Simulation summary

HfV2O6 (space group P-3m1, trigonal) / DFT-PBE / density of states within about 0.2 eV of the Fermi energy 0.571 states/eV per atom / spin polarization near the Fermi level 100 % / largest local magnetic moment (spin contribution) 1.103 Bohr magnetons